Simulation summary

NbCoGe [Pnma]; DFT (PBEsol); energy of formation: -0.55 eV per atom